crystal & symmetry & system & theory & remark & result & lab value \\
\hline
YZn$_{12}$ & I4/mmm & (101) face, outermost layer a half layer of Zn, subsurface Zn and 4 Zn & r2SCAN & - & workfunction 4.4 eV & - \\
CdGaSbS & R3m & (10-11) surface, ending in Cd over Sb and, on the other side, ending in S over Ga & r²SCAN+rVV10 & - & averaged surface energy E$_{surf}$ 0.77 J/m2; mean tensile surface stress averaged over in-plane directions -0.1 N/m & - \\
ordered Hg$_{0.5}$Cd$_{0.5}$Te & P3m1 & F at the Te position, site 1a at 0 0 0.37 & r²SCAN+rVV10 with HSE06 band edges & further charges may be stable & trap level E$_{t}$ − E$_{v}$ (1+/1-) 0.58 eV; trap depth E$_{c}$ − E$_{t}$ (1+/1-) 0.04 eV & - \\
AuVO$_{4}$ & Cc & - & HSE06 & - & calculated 1L band gap 3.15 eV & - \\
Sr2MnSb2 & Pnma & (010) surface, ending in Sr2MnSb2 over SrSb and, on the other side, ending in SrSb over Mn & r²SCAN+rVV10 & - & averaged surface energy E$_{surf}$ 0.82 J/m2; mean tensile surface stress averaged over in-plane directions 0.1 N/m & - \\
Cu$_{4}$SiP$_{8}$ & I4$_{1}$/a & Se at the P position, site 16f at 0.09 0.14 0.37, in the growth that favours it most & r²SCAN with HSE06 band edges & - & formation energy (E$_{F}$ = E$_{g}$/2) 1.07 eV & - \\
Ti$_{2}$Ta$_{2}$C$_{3}$ & C2/m & (001) face, outermost layer Ti, subsurface C & r2SCAN & - & specific surface energy 2.4 J/m2 & - \\
Sr$_{2}$TbAlSe$_{5}$ & Cmc2$_{1}$ & La at the Sr position, site 4a at 0 0.12 0, in the growth that favours it most & r²SCAN+rVV10 with HSE06 band edges & further charges may be stable & formation energy (E$_{F}$ = E$_{g}$/2) -0.50 eV & - \\
Sr$_{6}$SeS$_{5}$ & C2/m & antisite S on the Se sublattice, in the growth that favours it most & r²SCAN+rVV10 with HSE06 band edges & - & formation energy (E$_{F}$ = E$_{g}$/2) -0.03 eV & - \\
WCo$_{3}$ & P-6m2 & dilute solid solution of aluminum & r2SCAN & it replaces W; Another defect let the crystal relax to a form that is 4 meV per atom lower, so the crystal may be unstable, though in a metal so small a gain may come from the sampling of k-points & solution energy E$_{sol}$ at solute saturation -0.73 eV; change in volume on solute incorporation -2.7 Å³ per solute atom & - \\
K$_{3}$ZnH$_{5}$ & I4/mcm & (101) face, outermost layer a half layer of H, subsurface H and K, from the bulk band edges & r2SCAN & - & electron affinity χ 0.7 eV & - \\
Cu2AuGaTe4 & I-42m & (001) surface, ending in half a plane of Cu over 2 Te & r²SCAN+rVV10 & - & workfunction 5.3 eV & - \\
ZnO & P6$_{3}$mc & (11-20) face, outermost layer ZnO, subsurface ZnO, from the bulk band edges & HSE06 & - & electron affinity χ 4.5 eV & ZnO (wurtzite, P63mc): electron affinity 4.35 eV \\
Pb0.25Mn0.75S & Fm-3m & random alloy & HSE06 & - & calculated band gap 1.8 eV & - \\
Te3SeO8 & P-1 & (100) surface, ending in O over O and Te, from the bulk band edges & HSE06 & - & valence band maximum below the vacuum level 7.1 eV & - \\
(Sc$_{x}$In$_{1-x}$)$_{2}$Si$_{2}$O$_{7}$ (x = 0.65) & C2/m & disordered solid solution & r2SCAN & - & ΔH$_{mix}$ 2.1 meV/atom; regular-solution interaction parameter 0.051 eV per shared site; crystallographic density D$_{x}$ 3.97 g/cc; relative volume of mixing ΔV$_{mix}$/V$_{Vegard}$ 0.1 % & - \\
BaCa(CO3)2 & P21/m & Li on Ca's site & r²SCAN with HSE06 band edges & further charges may be stable & ZPL energy for electron capture by the 0 charge state 5.10 eV; reorganisation energy λ for electron capture by a centre of charge 0 1.10 eV; ⟨ħω⟩ (e⁻ capture, initial q = 0) 73 meV; classical NMP barrier (e⁻ capture, initial charge state 0) 3.63 eV; PL peak position for radiative electron capture by the 0 charge state 4.00 eV; full width at half maximum of the emission band at room temperature for electron capture at charge 0 0.71 eV & - \\
CuNbS$_{3}$ & Pnma & Mg at the Cu position & r²SCAN with HSE06 band edges & - & trap level E$_{t}$ − E$_{v}$ (1+/0) 0.96 eV; trap depth E$_{c}$ − E$_{t}$ (1+/0) 0.06 eV & - \\
Sc$_{4}$As$_{3}$Se & Cmmm & (201) face, outermost layer Sc$_{4}$As$_{3}$Se, subsurface Sc$_{4}$As$_{3}$Se & r2SCAN & - & mean of the two principal surface stresses (tension positive) 1.7 N/m & - \\
RuIn$_{3}$ & P4$_{2}$/mnm & electron trapped by its own lattice distortion & r2SCAN & no self-trapped carrier was found & trapping energy E$_{trap}$ 0.00 eV & - \\
Ag2CdSnSe3S & Cm & Se vacancy, site 2a at 0.63 0 0.23 & r²SCAN+rVV10 with HSE06 band edges & further charges may be stable & trap level E$_{t}$ − E$_{v}$ (2+/0) 0.11 eV; trap depth E$_{c}$ − E$_{t}$ (2+/0) 0.71 eV & - \\
orthorhombic HoRu2SiC(100) slab & Cmcm & outermost layer HoRu2SiC, subsurface HoRu2SiC & r2SCAN & - & mean of the two principal surface stresses (tension positive) 1.3 N/m & - \\
CdInSbTe & R3m & F on Te's site & HSE06 & - & trap level E$_{t}$ − E$_{v}$ (1+/0) 0.81 eV; trap depth E$_{c}$ − E$_{t}$ (1+/0) 0.00 eV & - \\
ScInSe$_{2}$ & R3m & Sc vacancy, in the growth that favours it most & r²SCAN+rVV10 with HSE06 band edges & - & formation energy (charge 0, Fermi level at VBM) 0.96 eV; formation energy (charge -1, Fermi level at VBM) 0.96 eV; formation energy (charge -2, Fermi level at VBM) 0.97 eV; formation energy (charge -3, Fermi level at VBM) 0.98 eV & - \\